DFT results

We ran DFT (LDA) on CoRuAu2 in I-4m2 and found that its D(E) averaged from about 0.2 eV below to about 0.2 eV above EF is 1.190 states/eV per atom, its average Fermi velocity is 2.324 10⁵ m/s, its spin polarization ratio near the Fermi energy is -14.86 % and its maximum site-projected spin moment is 1.653 μ_B.